Simulation summary

orthorhombic ZrCuGe (0 0 1) surface in Pnma, 14.6 Å slab by hybrid DFT (HSE06) -> D(E) averaged from about 0.2 eV below to about 0.2 eV above E_F 0.416 states/eV per atom
CuAu₅Sn₄, thin (110)-oriented layer, thickness ≈ 12 Å by hybrid DFT (HSE06) (remark: doubtful) -> D(E) averaged from about 0.2 eV below to about 0.2 eV above E_F 0.303 states/eV per atom
LaAu2In in P63/mmc, (11-20) surface, 12.0 Å film by BEEF-vdW -> D(E) averaged from about 0.2 eV below to about 0.2 eV above E_F 0.741 states/eV per atom
monoclinic Cu₂HgGeSTe₃ in Cm by DFT-PBEsol -> D(E) averaged from about 0.2 eV below to about 0.2 eV above E_F 0.070 states/eV per atom
CoCu₄, thin (0001)-oriented layer, ~10 Å thick ({111} of the parent cubic lattice), outermost Cu replaced by Fe by HSE03 -> D(E) averaged from about 0.2 eV below to about 0.2 eV above E_F 0.413 states/eV per atom, spin polarization near the Fermi level -42.48 %, largest on-site spin moment 3.198 μ_B
cubic HfFePtAl in F4̄3m by DFT-PBEsol -> D(E) averaged from about 0.2 eV below to about 0.2 eV above E_F 0.340 states/eV per atom, mean Fermi speed 4.423 10⁵ m/s, spin polarization near the Fermi level 88.31 %, G_VRH 63.59 GPa, E_VRH 171.9 GPa, elastic stiffness constant C11 247.4 GPa
MoPt2Ag in P4/mmm, (110) surface, 5.9 Å film by DFT-PBEsol -> D(E) averaged from about 0.2 eV below to about 0.2 eV above E_F 0.680 states/eV per atom
tetragonal Ni₄InSn₆ (0 0 1) surface in I4̄2m, 14.1 Å slab by DFT-PBEsol -> D(E) averaged from about 0.2 eV below to about 0.2 eV above E_F 0.476 states/eV per atom
MgMnRhPt, thin (110)-oriented layer, approx. thickness 9 Å, Cd instead of the outermost Mg by HISS -> D(E) averaged from about 0.2 eV below to about 0.2 eV above E_F 0.233 states/eV per atom, spin polarization near the Fermi level -32.88 %, largest on-site spin moment 4.451 μ_B
rhombohedral SrAu₂Cu (101̄0) surface in R3̄m, 5.1 Å slab by hybrid DFT (HSE06) (remark: doubtful) -> D(E) averaged from about 0.2 eV below to about 0.2 eV above E_F 0.330 states/eV per atom
V2MoMn, (110) film, about 8 Å thick, with Hf for the outermost Mn by HSEsol -> D(E) averaged from about 0.2 eV below to about 0.2 eV above E_F 0.692 states/eV per atom
tetragonal Sc₂PdCu in P4/mmm by DFT (r2SCAN) -> D(E) averaged from about 0.2 eV below to about 0.2 eV above E_F 0.646 states/eV per atom, mean Fermi speed 5.412 10⁵ m/s
La3FeGa3Ge2 in P-62m, (10-10) surface, 12.3 Å film by N12 (remark: doubtful) -> D(E) averaged from about 0.2 eV below to about 0.2 eV above E_F 0.419 states/eV per atom
tetragonal Rh₈In in I4/mmm by WC -> D(E) averaged from about 0.2 eV below to about 0.2 eV above E_F 1.638 states/eV per atom
trigonal MgLaNi₂P₂ (112̄0) surface in P3̄m1, 5.9 Å slab by r²SCAN+rVV10 -> D(E) averaged from about 0.2 eV below to about 0.2 eV above E_F 0.504 states/eV per atom
cubic YbTl₃ (1 1 1) surface in Pm3̄m, 8.2 Å slab by DFT-PBEsol -> D(E) averaged from about 0.2 eV below to about 0.2 eV above E_F 0.700 states/eV per atom
tetragonal CaRuB (1 0 0) surface in P4/nmm, 9.9 Å slab by hybrid DFT (HSE06) -> D(E) averaged from about 0.2 eV below to about 0.2 eV above E_F 0.378 states/eV per atom
cubic Bi₅Se₈ (0 0 1) surface in F4̄3m, 11.9 Å slab by r²SCAN+D4+SOC -> D(E) averaged from about 0.2 eV below to about 0.2 eV above E_F 0.393 states/eV per atom
tetragonal FePt₄Pd in P4/mmm by DFT (r2SCAN) -> D(E) averaged from about 0.2 eV below to about 0.2 eV above E_F 1.113 states/eV per atom, spin polarization near the Fermi level -19.37 %, largest on-site spin moment 3.359 μ_B
monoclinic TaV₅C₆ (0 1 0) surface in C2/m, 4.4 Å slab by MS1 -> D(E) averaged from about 0.2 eV below to about 0.2 eV above E_F 0.629 states/eV per atom
tetragonal Mn₂AlSi in P4/mmm by hybrid DFT (HSE06) -> D(E) averaged from about 0.2 eV below to about 0.2 eV above E_F 0.312 states/eV per atom, spin polarization near the Fermi level -79.43 %, largest on-site spin moment 1.559 μ_B
La2NiCuO6, (11-20) film, about 11 Å thick, with S for the outermost O by DFT-PBEsol -> D(E) averaged from about 0.2 eV below to about 0.2 eV above E_F 0.364 states/eV per atom
tetragonal ScRu₂P₂ (1 0 0) surface in I4/mmm, 4.0 Å slab by r²SCAN+SOC -> D(E) averaged from about 0.2 eV below to about 0.2 eV above E_F 0.786 states/eV per atom
tetragonal Ni₄ZnAl₃ (1 1 0) surface in P4/mmm, 4.0 Å slab by AM05 (remark: doubtful) -> D(E) averaged from about 0.2 eV below to about 0.2 eV above E_F 0.667 states/eV per atom
tetragonal Ti₃Ir₂Pt (1 0 1) surface in P4/mmm, 11.1 Å slab by hybrid DFT (HSE06) -> D(E) averaged from about 0.2 eV below to about 0.2 eV above E_F 0.486 states/eV per atom
tetragonal Sr₆InAl in I4/mmm by DFT (LDA) -> D(E) averaged from about 0.2 eV below to about 0.2 eV above E_F 1.056 states/eV per atom
hexagonal YPt₂Ga in P6₃/mmc by hybrid DFT (HSE06) -> D(E) averaged from about 0.2 eV below to about 0.2 eV above E_F 0.456 states/eV per atom
tetragonal Ir₃Rh₂ (1 1 0) surface in I4/mmm, 5.7 Å slab by r²SCAN+SOC -> D(E) averaged from about 0.2 eV below to about 0.2 eV above E_F 1.317 states/eV per atom
AuCu3Al2 in I41/amd, (001) surface, 5.7 Å film by BEEF-vdW (remark: doubtful) -> D(E) averaged from about 0.2 eV below to about 0.2 eV above E_F 0.284 states/eV per atom
AgAuCuSn in P3m1, (11-20) surface, 6.3 Å film by r²SCAN+D3(BJ) (remark: doubtful) -> D(E) averaged from about 0.2 eV below to about 0.2 eV above E_F 0.341 states/eV per atom
monoclinic Nb₆CP₂ (1 1 0) surface in C2/m, 9.5 Å slab by HSEsol -> D(E) averaged from about 0.2 eV below to about 0.2 eV above E_F 0.529 states/eV per atom
MoSi₂ (molybdenum disilicide), thin (101)-oriented layer, approx. thickness 12 Å, As instead of the outermost Si by DFT-PBEsol -> D(E) averaged from about 0.2 eV below to about 0.2 eV above E_F 0.222 states/eV per atom